{"compound": "Al2Ga", "space_group": "I4/mmm", "system": "(001) surface, 17.6 Å film", "method": "SCAN", "average DOS within approximately ±0.2 eV of the Fermi level [states/eV per atom]": 0.382}
{"compound": "Zr2HfN3", "space_group": "I4/mmm", "system": "(001) surface, 20.4 Å film", "method": "GGA-PBE", "average DOS within approximately ±0.2 eV of the Fermi level [states/eV per atom]": 0.334}